Computed values

1. Ti6Si2C (P4/mmm): HSE06 hybrid DFT lowest zone-center optical phonon frequency (negative if imaginary) 140.8 cm-1